Crystal; Space group; Case; Functional; Result
AsCsHfMnS2; Cmcm; transition: Néel; r2SCAN linear response; "Weiss constant θ from linear-response Jij -625 K; magnon bandwidth from linear-response theory 82 meV; spin-wave velocity (linear response) 47.8 km/s"
Ca3MgSe4; P4/mmm; -; r2SCAN+rVV10; volume 24.5 Å3/atom
O6VW3; Pc; -; r2SCAN+U; net magnetization 0.00 μB/atom
ClFN2S3; P21; -; r2SCAN+D4; volume 20.4 Å3/atom